## a free-standing (010) film of 6 cation layers cut from polar orthorhombic (Pca21) HfO2, polar axis c, with 1 × (O added as a peroxide) on each face per 26 Å² cell
LDA on r²SCAN+rVV10 geometries results
remark: not checked against measurements; the bare film is only metastable
energy change from the bare film (per O added as a peroxide, taking up O2, negative if favorable): -0.054 eV

## free-standing Hf₀.₅Zr₀.₅O₂ slab (parent phase: polar orthorhombic Pca21, orientation: (001), cation layers: 6), polar axis c, Hf and Zr in alternate planes, with 1 × (O added as a peroxide) on each face per 26 Å² cell, faces named by its polarization as cut
r²SCAN on r²SCAN+rVV10 geometries results
remark: not checked against measurements; the film left that phase as it relaxed, and what it became depends on the search; rough, as the bare film leaves this phase
energy change from the bare film (per O added as a peroxide, taking up O2, negative if favorable): 0.141 eV

## free-standing ZrO₂ slab (parent phase: polar orthorhombic Pca21, orientation: (111), cation layers: 10), c-axis polarization, per 46 Å² cell: 1 extra OH⁻ on the positive side, 1 extra H⁺ on the negative side
LDA on r²SCAN+rVV10 geometries results
remark: not checked against measurements; the bare film is only metastable
energy change from the bare film (per pair of charges put on the faces, taking up H2O, negative if favorable): -3.414 eV